Simulation summary

According to harmonic transition-state theory on r²SCAN+rVV10//rev-vdW-DF2, the reaction Cu(CF3C(O)CC(CF3)O)(hfac)* → Cu(hfac)* + CF3C(O)CC(CF3)O* on Al/Cu-terminated θ-CuAl2(101) (hfac: hexafluoroacetylacetonate) (remark: the same calculation in rev-vdW-DF2 missed its lab check on barriers; the surface itself rearranges) has a log10 k_fwd (s⁻¹) at 200 °C of 9.3, a log10 k_fwd (s⁻¹) at 300 °C of 9.9 and a log10 k_fwd (s⁻¹) at 400 °C of 10.3. According to harmonic transition-state theory on optB88-vdW//rev-vdW-DF2, the splitting of surface-bound HCO into surface-bound CH and O on the Al/Co-terminated (110) face of CoAl already carrying 3.3 Al(CH3) adsorbates per square nanometer (lateral cell area: 0.91 nm²) (remark: the same calculation in rev-vdW-DF2 missed its lab check on clean surfaces' barriers; the program warned about an electronic state) has a log10 k_fwd (s⁻¹) at 200 °C of 8.0, a log10 k_fwd (s⁻¹) at 300 °C of 8.9, a log10 k_fwd (s⁻¹) at 400 °C of 9.5 and a log10 of the backward rate constant in site⁻¹ s⁻¹ at 300 °C and unit coverages of 1.2. At the harmonic transition-state theory on rev-vdW-DF2 level, dissociation of adsorbed BH2OC(CH3)(CHC(CH3)(O)) into adsorbed BHOC(CH3)(CHC(CH3)(O)) and an adsorbed H atom on the (321) surface of Mo (remark: this method missed its lab check on barriers; a lower, chelated state may have been missed) shows a log10 k_fwd (s⁻¹) at 200 °C of 11.5, a log10 k_fwd (s⁻¹) at 300 °C of 11.8 and a log10 k_fwd (s⁻¹) at 400 °C of 12.0. According to harmonic transition-state theory on RPBE//rev-vdW-DF2, the reaction Rh(CH2CHCHCH2)(Cp)* → Rh(Cp)* + CH2CHCHCH2* on Rh(111) precovered with 1.9 (Cp) per nm² (lateral cell area: 1.57 nm²) (remark: an adsorbate's ring lies on the surface, and has nearly left its metal; an adsorbed state may be short-lived; the barrier may be too high, as the path starts above the reactants' lowest state; DFT didn't follow the whole path; may be too fast, as any rise to the separated fragments isn't counted; the reactant is unbound in this method, so this means little) has a log10 k_fwd (s⁻¹) at 200 °C of -3.1, a log10 k_fwd (s⁻¹) at 300 °C of -0.4 and a log10 k_fwd (s⁻¹) at 400 °C of 1.5. According to harmonic transition-state theory on rev-vdW-DF2, the reaction Pt(CH3)2(cod)* → Pt(cyclo[CH2CH2CHCHCH2CHCHCH])(CH3)2* + H* on Pt(111) (cod: 1,5-cyclooctadiene) (remark: this method missed its lab check on barriers; it probably has a faster way to split) has a log10 k_fwd (s⁻¹) at 200 °C of 9.6, a log10 k_fwd (s⁻¹) at 300 °C of 10.4, a log10 k_fwd (s⁻¹) at 400 °C of 11.0 and a log10 of the reactive sticking coefficient at 300 °C of 0.0. According to harmonic transition-state theory on r²SCAN+rVV10//rev-vdW-DF2, the reaction SiFN(CH3)2* → SiN(CH3)2* + F* on Mo/Si-terminated tetragonal MoSi2(110) (remark: the same calculation in rev-vdW-DF2 missed its lab check on barriers) has a log10 k_fwd (s⁻¹) at 200 °C of 2.6, a log10 k_fwd (s⁻¹) at 300 °C of 4.3, a log10 k_fwd (s⁻¹) at 400 °C of 5.6 and a log10 of the backward rate constant in site⁻¹ s⁻¹ at 300 °C and unit coverages of 10.0. At the harmonic transition-state theory on r²SCAN+rVV10//rev-vdW-DF2 level, Ir(CH2CHCH2)3(ads) → Ir(CH2CHCH2)2(CH2CCH2)(ads) + H(ads) on Ir(111) at a CH2CHCH2 precoverage of 3.1 nm⁻² (lateral cell area: 1.61 nm²) (remark: the same calculation in rev-vdW-DF2 missed its lab check on clean surfaces' barriers; may be too fast, as any rise to the separated fragments isn't counted) shows a log10 k_fwd (s⁻¹) at 200 °C of 7.9, a log10 k_fwd (s⁻¹) at 300 °C of 9.0 and a log10 k_fwd (s⁻¹) at 400 °C of 9.7. According to harmonic transition-state theory on rev-vdW-DF2, the reaction HfH(Cp)* → Hf(Cp)* + H* on Hf/N-terminated HfN(100) (remark: this method missed its lab check on barriers) has a log10 k_fwd (s⁻¹) at 200 °C of 0.5, a log10 k_fwd (s⁻¹) at 300 °C of 2.8, a log10 k_fwd (s⁻¹) at 400 °C of 4.4 and a log10 of the backward rate constant in site⁻¹ s⁻¹ at 300 °C and unit coverages of 9.8. According to harmonic transition-state theory on r²SCAN+rVV10//rev-vdW-DF2, the reaction Al(N(CH3)2)(Me-amd)* → Al(Me-amd)* + N(CH3)2* on Al-terminated Ni2Al3(10-11) (Me-amd: N,N'-dimethylacetamidinate) (remark: the same calculation in rev-vdW-DF2 missed its lab check on barriers) has a log10 k_fwd (s⁻¹) at 200 °C of 3.6, a log10 k_fwd (s⁻¹) at 300 °C of 5.1, a log10 k_fwd (s⁻¹) at 400 °C of 6.1 and a log10 of the backward rate constant in site⁻¹ s⁻¹ at 300 °C and unit coverages of 4.2. According to harmonic transition-state theory on optB88-vdW//rev-vdW-DF2, the reaction Cu(Me-amd)* → Cu* + Me-amd* on Al/Cu-terminated η2-CuAl(001) (axes b < c < a) (Me-amd: N,N'-dimethylacetamidinate) (remark: the same calculation in rev-vdW-DF2 missed its lab check on barriers) has a log10 k_fwd (s⁻¹) at 200 °C of 8.8, a log10 k_fwd (s⁻¹) at 300 °C of 9.5, a log10 k_fwd (s⁻¹) at 400 °C of 10.0, a log10 of the backward rate constant in site⁻¹ s⁻¹ at 300 °C and unit coverages of 5.8 and a log10 of the reactive sticking coefficient at 300 °C of 0.0. At the harmonic transition-state theory on rev-vdW-DF2 level, the surface dissociation step SiHI2* + * → SiHI* + I* on Si/Ti-terminated Ti5Si3(0001) (remark: this method missed its lab check on barriers; the program warned about an electronic state; further bonds break past the saddle) shows a log10 k_fwd (s⁻¹) at 200 °C of 4.5, a log10 k_fwd (s⁻¹) at 300 °C of 6.0, a log10 k_fwd (s⁻¹) at 400 °C of 7.0 and a log10 of the backward rate constant in site⁻¹ s⁻¹ at 300 °C and unit coverages of -5.4. At the harmonic transition-state theory on rev-vdW-DF2 level, CH2C(N)NC* → CH2CN* + CN* on Al/Ru-terminated RuAl(110) (remark: this method missed its lab check on barriers) shows a log10 k_fwd (s⁻¹) at 200 °C of 4.8, a log10 k_fwd (s⁻¹) at 300 °C of 6.5, a log10 k_fwd (s⁻¹) at 400 °C of 7.7 and a log10 of the backward rate constant in site⁻¹ s⁻¹ at 300 °C and unit coverages of 4.9. According to harmonic transition-state theory on RPBE//rev-vdW-DF2, the reaction Si3H8* → SiH3SiHSiH3* + H* on Si-terminated TaSi2(10-12) precovered with 15.7 F per nm² (1.53 nm² cell) (remark: the surface itself rearranges; the layer rearranges into a lower form than its reference; an adsorbed state may be short-lived; it may split as it lands; the layer has a lower arrangement that the search missed; counts from the reactant's rearranged layer; the top may be too high, as its layer is in a higher form than the reactant's; the search may have missed a lower arrangement of the layer; may include a further rebuilding of the surface; the reactant is unbound in this method, so this means little) has a log10 k_fwd (s⁻¹) at 200 °C of -11.0, a log10 k_fwd (s⁻¹) at 300 °C of -7.0 and a log10 k_fwd (s⁻¹) at 400 °C of -4.2. According to harmonic transition-state theory on r²SCAN+rVV10//rev-vdW-DF2, the reaction ScCp3* → ScCp2* + (Cp)* on Sc/Si-terminated ScSi(010) (axes c < a < b) (remark: the same calculation in rev-vdW-DF2 missed its lab check on barriers; an adsorbate's ring lies on the surface, and has nearly left its metal; only an estimate, as no saddle converged) has a log10 k_fwd (s⁻¹) at 200 °C of 12.6, a log10 k_fwd (s⁻¹) at 300 °C of 12.7 and a log10 k_fwd (s⁻¹) at 400 °C of 12.8. According to harmonic transition-state theory on rev-vdW-DF2, the reaction cyclo[C(C)CHCHCHCH]* → CHCHC(C)CHCH* on Si-terminated HfSi(210) (axes b < c < a) (remark: this method missed its lab check on barriers) has a log10 k_fwd (s⁻¹) at 200 °C of 0.1, a log10 k_fwd (s⁻¹) at 300 °C of 2.4, a log10 k_fwd (s⁻¹) at 400 °C of 4.0 and a log10 of the reverse rate constant in s⁻¹ at 300 °C of 5.6. According to harmonic transition-state theory on rev-vdW-DF2, the reaction Ni(tmeda)Cl2* → Ni(tmeda)Cl* + Cl* on Ni/Si-terminated NiSi(111) precovered with 5.2 CH3 per nm² (1.54 nm² cell, tmeda: tetramethylethylenediamine) (remark: this method missed its lab check on clean surfaces' barriers; DFT didn't follow the whole path; may be too fast, as any rise to the separated fragments isn't counted) has a log10 k_fwd (s⁻¹) at 200 °C of 2.5, a log10 k_fwd (s⁻¹) at 300 °C of 4.3, a log10 k_fwd (s⁻¹) at 400 °C of 5.6 and a base-10 logarithm of the reaction probability per incident gas molecule at 300 °C, if not blocked by the layer of -8.1. At the harmonic transition-state theory on rev-vdW-DF2 level, the reaction Ti(N(CH3)2)2Cl2* + H* → Ti(N(CH3)2)Cl2* + HN(CH3)2* on Si-terminated C49-TiSi2(021) (axes a < c < b) (remark: this method missed its lab check on barriers) shows a log10 of the site-normalized forward rate constant in s⁻¹ at unit coverages, 200 °C of -5.6, a log10 of the site-normalized forward rate constant in s⁻¹ at unit coverages, 300 °C of -2.3, a log10 of the site-normalized forward rate constant in s⁻¹ at unit coverages, 400 °C of 0.1 and a log10 of the backward rate constant in site⁻¹ s⁻¹ at 300 °C and unit coverages of -1.2. According to harmonic transition-state theory on rev-vdW-DF2, the surface dissociation step CH3N(CH3)CHCH* + * → CH3N(CH2)CHCH* + H* on Co/Si-terminated CoSi2(110) (remark: this method missed its lab check on barriers) has a log10 k_fwd (s⁻¹) at 200 °C of 3.4, a log10 k_fwd (s⁻¹) at 300 °C of 4.9, a log10 k_fwd (s⁻¹) at 400 °C of 6.0 and a log10 of the backward rate constant in site⁻¹ s⁻¹ at 300 °C and unit coverages of 7.2. According to harmonic transition-state theory on r²SCAN+rVV10//rev-vdW-DF2, the surface step Rh(CO)2(ads) → Rh(CO)(ads) + CO(ads) on Al/Rh-terminated RhAl(110) with a preadsorbed Al(CH3) coverage of 5.9 nm⁻² (lateral cell area: 1.01 nm²) (remark: the same calculation in rev-vdW-DF2 missed its lab check on clean surfaces' barriers; the saddle has no imaginary mode on a rigid slab) has a log10 k_fwd (s⁻¹) at 200 °C of 7.9, a log10 k_fwd (s⁻¹) at 300 °C of 8.8 and a log10 k_fwd (s⁻¹) at 400 °C of 9.4. At the harmonic transition-state theory on optB88-vdW//rev-vdW-DF2 level, the surface reaction SiHCl3* → SiCl3* + H* on silicon-terminated tetragonal WSi2(112) precovered with 9.6 CO/nm² (lateral cell area: 1.24 nm²) (remark: the same calculation in rev-vdW-DF2 missed its lab check on clean surfaces' barriers; the surface itself rearranges; the layer rearranges into a lower form than its reference; the layer has a lower arrangement that the search missed; the barrier may be far too high, as the path may not begin at the reactant's lowest pose; the saddle has no imaginary mode on a rigid slab; a structure isn't fully relaxed; counts from the reactant's rearranged layer; the top may be too high, as its layer is in a higher form than the reactant's; the search may have missed a lower arrangement of the layer; may include a further rebuilding of the surface; the layer is metastable; the saddle is mainly another motion than the bond's breaking; may be too fast, as any rise to the separated fragments isn't counted) shows a log10 k_fwd (s⁻¹) at 200 °C of -5.6, a log10 k_fwd (s⁻¹) at 300 °C of -2.5 and a log10 k_fwd (s⁻¹) at 400 °C of -0.3. According to harmonic transition-state theory on RPBE//rev-vdW-DF2, the reaction Ni(dmap)* → Ni* + dmap* on Al-terminated NiAl(100) (dmap: 1-dimethylamino-2-propoxide) has a log10 k_fwd (s⁻¹) at 200 °C of 7.0, a log10 k_fwd (s⁻¹) at 300 °C of 8.1, a log10 k_fwd (s⁻¹) at 400 °C of 8.9 and a log10 of the backward rate constant in site⁻¹ s⁻¹ at 300 °C and unit coverages of 9.7. At the harmonic transition-state theory on optB88-vdW//rev-vdW-DF2 level, the reaction Mo(NH3)Cl5* → Mo(HCl)(NH2)Cl4* on Mo/N-terminated β-Mo2N(001) (remark: the same calculation in rev-vdW-DF2 missed its lab check on barriers; only an estimate, as no saddle converged) shows a log10 k_fwd (s⁻¹) at 200 °C of -1.1, a log10 k_fwd (s⁻¹) at 300 °C of 1.5, a log10 k_fwd (s⁻¹) at 400 °C of 3.3 and a log10 of the reverse rate constant in s⁻¹ at 300 °C of 13.1. According to harmonic transition-state theory on r²SCAN+rVV10//rev-vdW-DF2, the reaction cyclo[C(CH3)(SiCl)CHCHCHCH]* → cyclo[C(CH3)(Si)CHCHCHCH]* + Cl* on Si-terminated ZrSi2(021) (axes c < a < b) (remark: the same calculation in rev-vdW-DF2 missed its lab check on barriers) has a log10 k_fwd (s⁻¹) at 200 °C of 9.0, a log10 k_fwd (s⁻¹) at 300 °C of 9.9, a log10 k_fwd (s⁻¹) at 400 °C of 10.5 and a log10 of the backward rate constant in site⁻¹ s⁻¹ at 300 °C and unit coverages of 0.4. At the harmonic transition-state theory on r²SCAN+rVV10//rev-vdW-DF2 level, the reaction Ru(cymene)(tmm)* → Ru(cyclo[C(CH(CH3)2)CHCHC(CH2)CHCH])(tmm)* + H* on Ru(0001) precovered with 7.5 CO per nm² (1.59 nm² cell, cymene: p-cymene, tmm: trimethylenemethane) (remark: the same calculation in rev-vdW-DF2 missed its lab check on clean surfaces' barriers; may be too fast, as any rise to the separated fragments isn't counted) shows a log10 k_fwd (s⁻¹) at 200 °C of 7.5, a log10 k_fwd (s⁻¹) at 300 °C of 8.2 and a log10 k_fwd (s⁻¹) at 400 °C of 8.7. According to harmonic transition-state theory on rev-vdW-DF2, the reaction SiHCl3* → SiCl3* + H* on Co/Si-terminated CoSi(100) precovered with 3.4 CH2CHCH2 per nm² (1.17 nm² cell) (remark: this method missed its lab check on clean surfaces' barriers; the layer rearranges into a higher form than its reference, and a lower one may exist; may be too fast, as any rise to the separated fragments isn't counted) has a log10 k_fwd (s⁻¹) at 200 °C of 12.4, a log10 k_fwd (s⁻¹) at 300 °C of 12.6, a log10 k_fwd (s⁻¹) at 400 °C of 12.7 and a base-10 logarithm of the reaction probability per incident gas molecule at 300 °C, if not blocked by the layer of 0.0. At the harmonic transition-state theory on rev-vdW-DF2 level, the reaction Al(CH3)2Cl* → Al(CH3)Cl* + CH3* on Al-terminated γ-TiAl(110) precovered with 8.8 CH3 per nm² (1.37 nm² cell) (remark: this method missed its lab check on clean surfaces' barriers; the surface itself rearranges; the layer rearranges into a lower form than its reference; an adsorbed state may be short-lived; the layer has a lower arrangement that the search missed; the barrier may be too high, as the path starts above the reactants' lowest state; the saddle has no imaginary mode on a rigid slab; counts from the reactant's rearranged layer; the top may be too high, as its layer is in a higher form than the reactant's; the search may have missed a lower arrangement of the layer; may include a further rebuilding of the surface; the layer is metastable; DFT didn't follow the whole path; may be too fast, as any rise to the separated fragments isn't counted) shows a log10 k_fwd (s⁻¹) at 200 °C of 7.0, a log10 k_fwd (s⁻¹) at 300 °C of 7.9 and a log10 k_fwd (s⁻¹) at 400 °C of 8.5. According to harmonic transition-state theory on RPBE//rev-vdW-DF2, the reaction SiH2Cl2* → SiHCl2* + H* on Ru/Si-terminated CsCl-type RuSi(110) precovered with 7.2 Cl per nm² (0.97 nm² cell) (remark: the layer rearranges into a higher form than its reference, and a lower one may exist; the surface itself rearranges; the reactant is unbound in this method, so this means little) has a log10 k_fwd (s⁻¹) at 200 °C of 11.3, a log10 k_fwd (s⁻¹) at 300 °C of 11.7 and a log10 k_fwd (s⁻¹) at 400 °C of 11.9. At the harmonic transition-state theory on optB88-vdW//rev-vdW-DF2 level, the reaction SiH3CH3* → CH3* + SiH3* on Si-terminated NbSi2(10-12) precovered with 6.5 Br per nm² (1.53 nm² cell) (remark: the same calculation in rev-vdW-DF2 missed its lab check on clean surfaces' barriers; the surface itself rearranges; an adsorbed state may be short-lived; the layer rearranges into a higher form than its reference, and a lower one may exist) shows a log10 k_fwd (s⁻¹) at 200 °C of -9.1, a log10 k_fwd (s⁻¹) at 300 °C of -5.7 and a log10 k_fwd (s⁻¹) at 400 °C of -3.4.